Task: estimate the transition-state theory on optB88-vdW//r2SCAN+rVV10 result for HfCl4 adsorbed on a full inhibitor layer of (dimethylamino)trimethylsilane (bound by SiMe3(NMe2) + H* → SiC3H9* + C2H7N; 2.8 per nm²), less one molecule per cell, on Cu<sub>2</sub>O(100) with 5.6×10¹⁴ cm⁻² bridging OH (copper native oxide model) (1.43 nm² cell) (remark: not checked against measurements; with estimated vibrations).
Answer: Arrhenius activation energy of molecular desorption (250 °C) 1.59 eV, log10 of the rate constant of molecular desorption in s⁻¹ (150 °C) -0.9, log10 of the rate constant of molecular desorption in s⁻¹ (250 °C) 2.7 and log10 of the rate constant of molecular desorption in s⁻¹ (350 °C) 5.1